First-principles data

aqueous [TeO(OH)5]⁻, octahedral, singlet by ωB97M-V/SMD//B3LYP-D4 with no outer waters -> IAO partial charge of Te 2.78 e, mean IAO fragment charge per hydroxido ligand -0.52 e, IAO charge on the oxo ligand -1.17 e, most positive IAO partial charge among the hydrogen atoms 0.404 e
aqueous [TeF6]²⁻ ion, singlet with an octahedral ligand arrangement by ωB97M-V/SMD//B3LYP-D4 with no outer waters -> IAO partial charge of Te 2.33 e, mean IAO charge of the coordinated fluorine atoms -0.72 e
TeO(H3SiO4)(OH)4⁻ (aq), octahedral, singlet, ligand bound by 1 O, protonated at O ×3; ligand, in any protonation state: silicate by ωB97M-V/SMD//B3LYP-D4 with no outer waters -> IAO partial charge of Te 2.80 e, total IAO charge on coordinated H3SiO4 -0.69 e, mean IAO fragment charge per hydroxido ligand -0.51 e, IAO charge on the oxo ligand -1.09 e, most positive IAO partial charge among the hydrogen atoms 0.423 e
aqueous [TeF(OH)3(H2O)], distorted square pyramidal, singlet by ωB97M-V/SMD//B3LYP-D4 with no outer waters -> IAO partial charge of Te 2.15 e, F ligand charge (IAO) -0.72 e, net charge on the water ligand from IAO population analysis 0.06 e, mean IAO fragment charge per hydroxido ligand -0.50 e, most positive IAO partial charge among the hydrogen atoms 0.421 e
Te(C3H2O4)(OH)5⁻ (aq), octahedral, singlet, ligand bound by 1 carboxyl O; ligand, in any protonation state: malonate by ωB97M-V/SMD//B3LYP-D4 with no outer waters -> IAO partial charge of Te 2.81 e, intrinsic atomic orbital charge on the malonate ligand -1.42 e, mean IAO fragment charge per hydroxido ligand -0.48 e, most positive IAO partial charge among the hydrogen atoms 0.421 e